DFT results

compound  space group  case  method  remark  result
Au₁ on 3% biaxially strained (tensile) monolayer WS2  -  -  GGA-PBEsol  the same calculation in r2SCAN+rVV10 missed its lab check on metal adatoms  Eb of the adatom relative to the free atom (negative = bound) -0.933 eV
the reaction HCHO* → HCO* + H* on Ru(0001) precovered with 1.9 chd per nm²  -  1.59 nm² cell, chd: 1,3-cyclohexadiene  RPBE//rev-vdW-DF2  an adsorbed state may be short-lived  reverse reaction barrier with respect to separately adsorbed products 0.52 eV
BAs (boron arsenide)  F-43m, #216  Cd on B's site at the As core of the 90° Shockley partial, Burgers vector 1/6⟨112⟩, line along ⟨110⟩, glide plane (111), core structure: glide set, with the double-period reconstruction, one defect per 13.5 Å of line  r²SCAN  this method missed its lab check in Si; includes the potential of a charged line, which depends on the cell  defect–dislocation interaction energy, attraction counted as positive, Fermi energy 0.11 eV above the valence band edge 2.39 eV; defect–dislocation interaction energy, attraction counted as positive, Fermi energy 0.54 eV above the valence band edge 2.44 eV
(2×1) Si0.5Ge0.5(100) with one fluorine atom chemisorbed on each atom of the surface dimers  -  etch step (*Ge)(*GeF)(*Si)SiF + F2(g) → (*GeF)(*Si)SiF2 + *GeF (F2 breaking the Si-Ge back bond), target Si bound before the step to F at 1.59 Å, another Si at 2.35 Å and two Ge neighbours at 2.39 and 2.47 Å, 2.39 Å bond severed, in-plane cell area 1.22 nm²  r2SCAN+rVV10  one random arrangement of the alloy  dipole moment change Δμz per cell (z pointing out of the surface, after minus before the step, any volatile product removed) -0.08 e Å
gaseous MnCp(CO)2(OH2)  -  name: aquadicarbonyl(cyclopentadienyl)manganese  ωB97M-V//ωB97X-D3(BJ)  not checked against measurements  ionisation energy (vertical) 6.67 eV; VDE of the anion (dissociated into weakly bound fragments) 1.97 eV
(10-10)-oriented AlN surface, otherwise free of adsorbates  -  reaction Zn(C2H5)2(g) + NH2* → NH(ZnC2H5)* + C2H6(g) (exchange with a surface group; the two bonds swap partners) at a surface Al atom, hydrogen attached to an adjacent nitrogen atom, in-plane cell area 1.23 nm²  r2SCAN+rVV10  not checked against measurements; a barrierless path may exist; a higher saddle may lie on the way; a lower path may exist; the saddle covers only a later part of the step; the saddle covers only part of the step  transition-state energy relative to the adsorbed products 0.36 eV
aqueous-phase reaction of H2O with SiH2(SiH3)-SiH3 (Si cluster model) that breaks the Si-Si bond  -  4 additional explicit water molecules, pure water, direct pathway without an adduct  ωB97M-V/SMD//B3LYP-D4  this method missed its lab check  ΔG(separated reactants → reactant complex) at 25 °C 26.5 kJ mol⁻¹; ΔG(separated reactants → TS, 25 °C) for concerted Si–O formation, Si–Si cleavage and 4 H transfers 127.9 kJ mol⁻¹; Gibbs energy ΔG of the post-reactive complex relative to the reactants at infinite separation (25 °C) -42.4 kJ mol⁻¹
ZrN (zirconium mononitride)  Fm-3m, #225  He trapped at a vacancy of N, helium with 3 Zr and 3 N in its coordination shell  r²SCAN  -  net Bader charge of helium -0.15 e; V_Bader(He) 4.2 Å³
La2Si2O7 in the amorphous state  -  reaction La-O + CH3OH → La-OCH3 + H-O of one molecule with one La-O bond, at one 2.36 Å bond picked for a low transition state, with the attacked La bonded to 6 O, and the leaving O to 1 Si and 2 La at angles of 101° and 165° to the bond, at the transition state  r2SCAN+rVV10  a learned potential made the glass; other bonds change too  imaginary-mode wavenumber with the rest of the host held rigid 77 cm^-1; distance between the attacked La and the leaving O 2.81 Å; d(La–O) between the attacked atom and the O from the molecule 2.43 Å; distance between the O of the molecule and the transferred H 1.10 Å; distance of the transferred hydrogen atom from the leaving oxygen atom 1.35 Å
oxidation of Si(SiH3)2(OH)-H at its Si-H bond by H2O2 with added NH3 in aqueous solution (cluster model of Si)  -  stepwise oxidation mechanism, with 3 additional explicit waters, etchant as a preformed complex at 1 M  ωB97M-V/SMD//B3LYP-D4  this method missed its lab check  ΔEel(separated reactants → reactant complex) -43.1 kJ mol⁻¹; relative electronic energy of TS1 (Si–O formation and H transfer, separated reactants set to zero) -14.6 kJ mol⁻¹; electronic energy of the adduct intermediate relative to the separated reactants -36.9 kJ mol⁻¹; SCF energy of TS2 relative to the separated reactants, H-O bond making with Si-H and O-O bond rupture 38.8 kJ mol⁻¹; ΔE_elec of the product complex vs. separated reactants -477.2 kJ mol⁻¹
vacant O site near the junction of HfO2 with the (001) surface of Ge  -  0.4 Å into the amorphous HfO2 from interface 1, the upper (001) face of Ge against HfO2, at a site bonded to 2 Ge + 1 Hf, Fermi level at the VBM of Ge, against O2 molecules  r²SCAN  one site in one model; not checked against measurements  E_form(q = 0) 3.38 eV; E_form(q = -2) 4.38 eV
sinoite (disilicon dinitride oxide)  -  B_Si-P_Si pair, charge 0, C1 symmetry, local vibrational mode: the 2nd highest of 2, mostly of atoms other than the defect's P and B, in a phonon gap  PBEsol at r2SCAN's lattice  its lab check passed, but had no case like this  harmonic frequency 860 cm^-1
amorphous indium-gallium oxide (1:2 In:Ga)  -  O atom (neighbours Ga at 1.87 Å (which has 4 O), Ga at 1.88 Å (4 O), Ga at 1.97 Å (4 O)), non-defective cell, melt-quench realization 8  r²SCAN  not checked against measurements; a learned potential made the glass  initial-state ΔBE(O 1s) vs. the O mean in the defect-free film 0.97 eV
N2 adsorbed on Mo(110) precovered with 1.7 C6H6 per nm²  -  1.75 nm² cell  optB88-vdW//rev-vdW-DF2  the same calculation in rev-vdW-DF2 missed its lab check on clean surfaces  surface binding energy of the adsorbate, Eb (negative if bound) -1.53 eV
bare Cu(111)  -  one impact of a neutral 25 eV Xe atom, incident along the normal, aimed at a point 0.1 Å from the highest Cu atom, on a line that passes 0.10 Å from Cu at the top and 1.36 Å from Cu 2.1 Å below the top, slab at 0 K, depths below the host's highest atom, negative above it  r2SCAN molecular dynamics  one trajectory, not a mean  projectile depth in the 1.3 fs snapshot -4.37 Å; projectile depth in the 11.6 fs snapshot -3.75 Å; projectile depth in the 22.3 fs snapshot -3.10 Å; projectile depth in the 33 fs snapshot -2.45 Å; projectile depth in the 44.2 fs snapshot -1.81 Å; projectile depth in the 49.4 fs snapshot -1.56 Å
atomic H adsorbed on Ru/Si-terminated CsCl-type RuSi(110) precovered with 10.3 Si per nm²  -  A = 0.97 nm²  rev-vdW-DF2  -  net adsorbate charge (Bader partitioning of the electron density) -0.60 e; work function change upon adsorption, ΔΦ -0.09 eV; highest harmonic vibrational frequency of the adsorbate 2055 cm^-1
FeCl2 (bulk)  C2/m  etch reaction FeCl2(s) + 2 Hhfac(g) → Fe(hfac)2(g) + 2 HCl(g)  rev-vdW-DF2//r2SCAN+rVV10  only r2SCAN+rVV10 has a lab check's verdict  net reaction energy per atom removed 1.08 eV
amorphous In-Ga-Zn-O (In:Ga:Zn = 3:1:1)  -  O atom (bonded to 2 In and 2 Ga; 3.98 Å from the defect) at interstitial H (charge -1; as H on metal; nearest metals In at 1.9 Å, In at 2.0 Å, Zn at 2.7 Å, Ga at 2.9 Å and In at 3.4 Å)  LAK on r2SCAN geometries  such values missed their lab check; a learned potential made the glass; usually not the lowest form at this charge  nuclear quadrupole coupling constant C_Q of ¹⁷O 2.31 MHz
2×1-reconstructed silicon (100) surface with each dimer capped by one OH and one H, every OH at the same end along the row  -  reaction O-H* + ZrCp(NMe2)3 → O-Zr(C5H5)(NMe2)2* + HNMe2 (first ligand exchange), simulation cell of area 1.18 nm²  r2SCAN+rVV10  its k-points omit Γ, so the gap may be too wide  vacuum-aligned highest occupied eigenvalue of the initial slab -4.94 eV; energy of the slab's lowest unoccupied state relative to the vacuum level before reaction -3.39 eV; position of the slab's highest filled level on the vacuum scale following the reaction and release of any volatile product -4.46 eV; post-reaction slab LUMO (vs. vacuum, any volatile product removed) -2.93 eV
an O vacancy with added S near the interface of amorphous Al2O3 on amorphous InGa3Zn2O8  -  0.7 Å into the amorphous Al2O3 from interface 1  HSE  one site in one model; a metastable level; the passivant doesn't stay bonded at the defect; includes a wider rearrangement of the stack; an unsure charge correction; its depth differs with its charge; this method missed its lab check  Et − Ev (+5/+4), a-InGa3Zn2O8 1.33 eV
3C-silicon carbide  F-43m, #216  B_C-B_C pair, 3C polytype, charge -1, spin 1/2, about C2v symmetry, nucleus: Si with 3 C at 1.89 to 1.91 Å and 1 B at 1.96 Å, 1.96 Å from the atom with the most spin, mean of 2 alike  r2SCAN on HSE06 geometries  -  atomic spin population (Voronoi partitioning) 0.061 electrons
antipolar Pbca-ZrO2 with 12.5% of the host cations replaced by cerium  -  in-plane lattice fixed to the polar phase's (001) plane at 0% biaxial strain, most stable orientation of this phase, one Zr28Ce4O64 special quasirandom structure  LDA  not checked against measurements  shortest lattice parameter of the pseudocubic cell 5.051 Å; pseudocubic lattice parameter bpc, with apc ≤ bpc ≤ cpc 5.068 Å; longest pseudocubic lattice constant 5.243 Å
zircon (ZrSiO4)  -  F_O-V_O pair, charge 0, spin 1/2, about Cs symmetry, nucleus: Zr with 6 O at 2.11 to 2.27 Å and 1 F at 2.28 Å, 3.07 Å from the atom with the most spin  DD-PBE0 on HSE06 geometries  not checked against measurements; this charge is never the stable one  e²qQ/h (⁹¹Zr) -30.8 MHz
amorphous gallium-zinc oxide (1:1 Ga:Zn)  -  O atom (bonded to 3 Ga at 1.86 to 1.99 Å), non-defective cell, melt-quench realization 6  HSE06 on r2SCAN geometries  such values missed their lab check; a learned potential made the glass  nuclear quadrupole coupling constant C_Q of ¹⁷O 5.84 MHz
α-aluminum oxide  -  La_Al-H_i pair, charge 0, spin 1/2, about C1 symmetry, nucleus: O with 4 Al at 1.85 to 1.98 Å and 1 H at 2.08 Å, 2.08 Å from the atom with the most spin  PBEsol on HSE06 geometries  this charge is never the stable one  ¹⁷O Fermi contact term -33.0 MHz; A_dip(¹⁷O) (A∥ = A_iso + 2A_dip) -8.41 MHz; quadrupolar coupling constant χ of oxygen-17 2.04 MHz; atomic spin population (Voronoi partitioning) 0.049 electrons
t-phase HfO2 (space group P42/nmc) with 6.25 cation% La and 6.25 cation% Nb  -  in-plane lattice fixed to the polar phase's (001) plane at -2% biaxial strain, most stable orientation of this phase, one Hf28La2Nb2O64 special quasirandom structure  HSE06 on r2SCAN+rVV10 geometries  not checked against measurements; the tetragonal cell is distorted, and is tetragonal only on average  computed bandgap (counting any defect levels) 4.89 eV
O vacancy near the interface of HfO2/SiO2 on Si(001) (model 2)  -  a-SiO2, 1.0 Å from interface 3, the 2nd SiO2/HfO2 interface, site with 2 Si neighbours  r²SCAN  one site in one model; one charge is only metastable; not converged with the cell's size; the same calculation in HSE06 missed its lab check  +2/+1 CTL with respect to the VBM of Si -0.05 eV; +2/0 CTL with respect to the VBM of Si -0.46 eV
zircon-type hafnium orthosilicate  -  P_Si-Y_Hf pair, charge -1, spin 1/2, about C1 symmetry, nucleus: Y with 8 O at 2.22 to 2.41 Å, part of the defect, 3.79 Å from the atom with the most spin  PBEsol on HSE06 geometries  this charge is never the stable one  atomic spin population (Voronoi partitioning) 0.002 electrons
the aqueous cleavage of the Ge-Ge bond of GeH2(GeH3)-GeH3 (a cluster model of germanium) by OH⁻  -  1 further explicit water, etchant at 1 mol/L, direct path with no adduct  ωB97M-V/C-PCM//B3LYP-D4  this method missed its lab check; with so few waters the barrier may be far off; ωB97M-V's barriers for Ge and SiGe are far above those from measured etch rates  effective activation Gibbs energy at 25 °C (maximum rise above the lowest preceding minimum, reactants included) 73.2 kJ mol⁻¹; log10(k_Eyring/s⁻¹) per bond at 25 °C with 1 mol/L etchant 0.0
a-InGaZnO4 surface at a coverage of 6.9 OH/nm²  -  band of the W-F stretch of F bonded to W (the higher in wavenumber of 2 such; one mode per cell) at the reacting site before the step O-H* + O-WF5* → (O)2WF4* + HF (earlier: WF6 binds at O-H and loses F as HF), simulation cell of 1.2 nm²  rev-vdW-DF2  such values missed their lab check in r2SCAN+rVV10; one small patch, and a learned potential made the glass  harmonic vibrational frequency 649 cm^-1
the reaction Ti(CH3)Cl3* + SiI3* → Ti(CH3)Cl2* + SiClI3* on Si-terminated C49-TiSi2(021) (axes a < c < b)  -  -  rev-vdW-DF2  this method puts whole depositions too far uphill; an adsorbed state has a lower form, perhaps behind a barrier; the surface itself rearranges; an adsorbate has partly split  reaction energy at infinite separation of the adsorbed species 0.24 eV
an O vacancy with added S near the interface of amorphous Al2O3 on amorphous In3GaZn2O8  -  0.4 Å into the amorphous Al2O3 from interface 1  HISS  one site in one model; a lower structure may be missing; the passivant doesn't stay bonded at the defect; its depth differs with its charge; not checked against measurements  detachment energy of sulfur as a free atom when the Fermi level lies at the valence band edge of amorphous In3GaZn2O8 8.65 eV; energy released on binding a free S atom, with the Fermi level at mid-gap of amorphous In3GaZn2O8 2.27 eV